Simulation summary

With PBEsol, with the gap widened to HSE06's, we obtain for cadmium tin phosphide chalcopyrite (carriers: electrons) an electronic dielectric constant with a scissor shift to the HSE06 band gap of 10.1 and a static dielectric constant with the band gap corrected to the HSE06 value of 12.9.
With PBEsol, with the gap widened to HSE06's, we obtain for HgBeTe₂ (I4̄2d, tetragonal) (carriers: electrons) an electronic dielectric constant with a scissor shift to the HSE06 band gap of 9.0 and a static dielectric constant with the band gap corrected to the HSE06 value of 13.7.